Crystal & Symmetry & Theory & Result \\
\hline
Ba2PtO3 & Immm & DFT-r2SCAN & electron effective mass mn* (density of states) 1.7 m0; effective density of states in the conduction band at 300 K 5.3e+19 cm^-3; energy separation between the two lowest conduction bands 1.84 eV; effective mass of a hole (m*h) 1.7 m0; hole DOS effective mass 3.5 m0; hole effective density of states (Nv) at 300 K 1.6e+20 cm^-3 \\
orthorhombic PdTe4 & Pmna & r2SCAN+rVV10 & mean Bader basin volume V_Bader of Pd 17.9 Å^3; mean Bader basin volume V_Bader of Te 30.7 Å^3 \\
apatite-type NaSr3Y(PO4)3F & P-3 & DFT-r2SCAN & enthalpy of formation -3.2 eV per atom \\
monoclinic Hg3TaSe2F6 & C2/m & r2SCAN+rVV10 shifted to the HSE06 gap & principal refractive index at 589 nm (17° from a) 2.07; refractive index at 589 nm in a direction 29° from the b axis 2.40; n (λ = 589 nm, E at 41° to c) 2.46 \\